{"compound": "AuK5P2", "space_group": "R-3m", "method": "r²SCAN", "remark": "without LO-TO splitting", "highest-frequency Γ mode without LO–TO splitting [cm⁻¹]": 309}
{"compound": "NiMgGe", "space_group": "P4/nmm", "method": "LDA", "theoretical energy band gap [eV]": 0.00}
{"compound": "TiCuAl2", "space_group": "P4/mmm", "method": "PET-OMAD-S (machine-learned potential)", "c44 [GPa]": 81.53, "isotropic Poisson ratio (VRH)": 0.261, "longitudinal sound speed in the polycrystalline material [km/s]": 6.482, "shear sound speed (polycrystalline) [km/s]": 3.685, "Debye characteristic temperature from elastic data [K]": 502.0}
{"compound": "Pb3MgS3Se", "space_group": "R3m", "method": "PET-MAD-S 1.6 (machine-learned potential)", "E_f [eV/atom]": -0.90}
{"compound": "Zn5CdS4Se2", "space_group": "P3m1", "system": "under 2 GPa", "method": "WC", "atomic volume [A^3/atom]": 20.5}
{"compound": "Mg6Ni3RhCo2", "space_group": "Immm", "system": "+2% biaxial strain parallel to (001), zero out-of-plane strain", "method": "HSE06", "theoretical energy band gap [eV]": 0.00}
{"compound": "Cu2La2I", "space_group": "P-6m2", "system": "in the La2Ni2I lattice", "method": "SCAN", "N(E) within ~0.2 eV of E_F [states/eV per atom]": 0.577}
{"compound": "Hg4CsP2As", "space_group": "P4/mmm", "method": "PBEsol+D3(BJ)", "E_f [eV/atom]": 0.05}
{"compound": "HgPbNa2Cl6", "space_group": "R3", "system": "ε_[1-100] = -0.75%, uniaxial", "method": "MACE-MPA-0 (machine-learned potential)", "E_strained − E_unstrained [meV/atom]": 0.092, "uniaxial stress (+ tensile, − compressive) [GPa]": -0.142}
{"compound": "Zn2Rb2OSe2", "space_group": "C2/m", "system": "ε_[100] = +1%, uniaxial", "method": "PET-OMat-S+D3(BJ) (machine-learned potential)", "E_strained − E_unstrained [meV/atom]": 0.607, "uniaxial stress (+ tensile, − compressive) [GPa]": 0.813}
{"compound": "TaNiPtZn", "space_group": "F222", "method": "PBEsol", "N(E) within ~0.4 eV of E_F [states/eV per atom]": 0.733, "maximum phonon frequency at Γ (simulation cell) [cm⁻¹]": 231.1}
{"compound": "hexagonal Pd2Ge", "space_group": "P-62m", "method": "MS0", "theoretical energy band gap [eV]": 0.00}
{"compound": "Al3Zn2", "space_group": "R-3m", "method": "BLYP", "E_f [eV/atom]": -0.05}
{"compound": "NbTeS4", "space_group": "C2/m", "method": "HSE06+D3(BJ)", "E_f [eV/atom]": -0.53}
{"compound": "GaAuNi2", "space_group": "P4/mmm", "system": "-2.4% (001) biaxial strain", "method": "HSE12s", "theoretical energy band gap [eV]": 0.00}
{"compound": "BiSb3SSeTe4", "space_group": "Cm", "method": "LDA", "remark": "doubtful: it includes the strain energy of another functional's geometry", "E_f [eV/atom]": -0.16}